DFT results

crystal & symmetry & functional & remark & result \\
\hline
RbKZn2F6 & Fm-3m & WC & doubtful & directionally averaged hole effective mass (harmonic mean) 1.102 mₑ \\
Ga4NPAs2 & P-4m2 & HSE06 & - & theoretical band gap E$_g$ 0.81 eV \\